Relaxed structures from a DFT study of the aqueous oxidation of the Si-H bond of SiH2(GeH3)-H (a cluster model of SiGe) by ClO⁻; 3 further explicit waters, multistep oxidation

They can include metastable forms and fragments. Learned potentials proposed many of the starting structures.

The reactants' complex (1 Cl, 1 Ge, 12 H, 4 O and 1 Si atoms, charge -1, singlet), relaxed in B3LYP-D4 in a continuum of water:
19
pbc="F F F"
Ge -0.74 -2.303 0.417
Si -0.02 -0.673 2.008
H 0.009 0.691 1.426
O 0.31 1.107 -1.497
Cl 0.504 1.549 -3.13
O 0.851 3.224 0.034
O 2.44 -0.312 -0.765
O -2.302 1.033 -0.975
H 0.211 -2.392 -0.793
H -0.796 -3.695 1.082
H -2.155 -1.976 -0.106
H -0.956 -0.672 3.164
H 1.337 -1.011 2.51
H 0.649 2.438 -0.551
H 0.716 2.889 0.933
H 2.149 -1.235 -0.758
H 1.63 0.2 -1.052
H -2.513 0.111 -0.768
H -1.323 1.028 -1.178

The products' complex (1 Cl, 1 Ge, 12 H, 4 O and 1 Si atoms, charge -1, singlet), relaxed in B3LYP-D4 in a continuum of water:
19
pbc="F F F"
Ge -2.731 0.026 0.44
Si -1.544 -0.646 -1.525
H 0.78 -0.353 1.901
O 0.624 0.568 2.201
Cl 1.256 -2.309 0.901
O 1.408 1.639 -0.322
O 0.109 -0.576 -1.333
O 3.554 -0.179 0.144
H -2.441 -0.909 1.632
H -4.251 -0.017 0.164
H -2.365 1.466 0.854
H -1.849 0.278 -2.645
H -1.96 -2.021 -1.914
H 1.279 2.476 -0.793
H 2.952 0.568 -0.053
H 0.891 0.963 -0.819
H 0.498 -1.174 -0.637
H 0.853 1.099 1.411
H 2.937 -0.9 0.394

An intermediate (1 Cl, 1 Ge, 12 H, 4 O and 1 Si atoms, charge -1, singlet), relaxed in B3LYP-D4 in a continuum of water:
19
pbc="F F F"
Ge 1.012 1.433 -1.07
Si 1.467 -0.868 -1.574
H 2.479 -0.541 -2.677
O 0.012 -1.21 0.011
Cl -0.289 -2.856 0.361
O -2.429 -0.153 -0.348
O -2.272 0.539 2.4
O 0.491 -0.106 2.41
H -0.043 1.768 0.005
H 2.329 2.123 -0.631
H 0.57 2.156 -2.368
H 2.362 -1.655 -0.686
H 0.502 -1.649 -2.393
H -2.316 0.649 -0.879
H -1.511 -0.538 -0.279
H -2.428 0.344 1.45
H -1.312 0.363 2.508
H 0.998 0.705 2.258
H 0.378 -0.505 1.502
